Computed values

InTaO4 (space group Cmmm) | DD-RSH-CAM | calculated band gap: 5.11 eV
Sr2Au3Si (space group R-3m) | HISS | calculated band gap: 0.00 eV
SnPb3F4Br4 (space group Cm), +1.6% uniaxial strain along [010], other dimensions held | optB88-vdW (remark: doubtful: the cells may differ in a second way, such as a distortion that only some of them made, so their differences needn't come from the stated change) | calculated band gap: 2.87 eV
cubic perovskite CsHgF3 (space group Pm-3m), -3.6% biaxial strain in the (111) plane | HSE06@PBE | calculated band gap: 2.52 eV
Ni₆HfAl (space group No. 187) | HSE06 | calculated band gap: 0.00 eV
BaMg₂Sb₂ (space group No. 164) | HSE06 | calculated band gap: 1.36 eV
NaBi2TaO6 (space group R3), +3% biaxial strain in the (10-10) plane, other dimensions held | HSEsol | calculated band gap: 4.17 eV
Cs₂CuAuBr₆ (space group No. 139) | WC | calculated band gap: 0.88 eV
UNI (space group No. 129) | vdW-DF2 (remark: doubtful) | calculated band gap: 0.00 eV
PbGe₄SiN₈ (space group No. 160) | HSE06 | calculated band gap: 1.99 eV
Na3MoO3F3 (space group R3), -3% biaxial strain in the (0001) plane | HSE06 | calculated band gap: 5.62 eV
InGaAlBSb₄ (space group No. 6) | LDA | calculated band gap: 0.00 eV